DFT results

According to DFT (LDA), Cs2PbCl2Br2(100) surface [#139] (t_film = 5.6 Å) has an electron affinity of 2.40 eV.